Computed values

TASK predicts that neutral antisite Al on the Au sublattice (Al_Au) in HfAuAl (#216) (48-atom cell) (remark: doubtful: the moment doesn't fit the electron count, so bands are partly filled on this k-mesh) has a total spin magnetic moment of the cell of 1.25 Bohr magnetons and a max. atomic spin moment m_s of 0.097 Bohr magnetons.
DFT-PBEsol gives a Fe dopant on an Al site (Fe_Al) (site 2 of 3) in WAl5 (#182) (1 in 40) (remark: doubtful) a total spin magnetic moment of the cell of 2.609 Bohr magnetons.
r2SCAN+rVV10 gives a Na dopant on a Sr site (Na_Sr) in SrV2O5 (#11) (1 in 4) (remark: doubtful) a total spin magnetic moment of the cell of 0.010 Bohr magnetons and a max. atomic spin moment m_s of 0.759 Bohr magnetons.
DFT-PBEsol gives a neutral Ga vacancy (site 2 of 7) in Ga7P3AsSb3 (P1) (42-atom cell) (remark: doubtful: it relaxed to a cell whose proportions differ from the given one's by over 8%) a total spin magnetic moment of the cell of 0.248 Bohr magnetons and a max. atomic spin moment m_s of 0.017 Bohr magnetons.
r2SCAN+D3(BJ)-ATM predicts that an As dopant on an O site (As_O) (site 6 of 8) in LaTiNO2 (#1) (12.5% As) (remark: doubtful: the moment doesn't fit the electron count, so bands are partly filled on this k-mesh) has a total spin magnetic moment of the cell of 0.875 Bohr magnetons and a max. atomic spin moment m_s of 0.352 Bohr magnetons.
hybrid DFT (HSE06) predicts that a Bi dopant on a S site (Bi_S) (site 2 of 2) in a sheet of Sn3S5Se (1 in 20) has a total spin magnetic moment of the cell of 1 Bohr magnetons and a max. atomic spin moment m_s of 0.280 Bohr magnetons.
DFT (r2SCAN) predicts that a neutral vacancy on the In sublattice (V_In) (site 2 of 3) in ordered In0.5Al0.5N (#8) (32-atom cell) has a total spin magnetic moment of the cell of 3 Bohr magnetons and a max. atomic spin moment m_s of 0.644 Bohr magnetons.
TM gives a Sb dopant on a S site (Sb_S) (site 2 of 2) in Sc2S3 (#70) (1 in 24) a total spin magnetic moment of the cell of 1 Bohr magnetons and a max. atomic spin moment m_s of 0.255 Bohr magnetons.
BEEF-vdW predicts that a Mn dopant on an In site (Mn_In) in zinc-blende InAs (25% Mn) has a total spin magnetic moment of the cell of 4 Bohr magnetons and a max. atomic spin moment m_s of 3.826 Bohr magnetons.
r2SCAN+rVV10 gives a Hg dopant on an In site (Hg_In) in Sc2InGaN4 (#160) (1 in 4) a total spin magnetic moment of the cell of 1 Bohr magnetons and a max. atomic spin moment m_s of 0.164 Bohr magnetons.
DFT (r2SCAN) gives a Li dopant on a Zn site (Li_Zn) in Gd2ZnO4 (#12) (1 in 4) a total spin magnetic moment of the cell of 55 Bohr magnetons and a max. atomic spin moment m_s of 6.905 Bohr magnetons.
DFT-PBEsol gives a Ga dopant on a Si site (Ga_Si) in Zn2SiO5 (#44) (1 in 4) a total spin magnetic moment of the cell of 1 Bohr magnetons and a max. atomic spin moment m_s of 0.172 Bohr magnetons.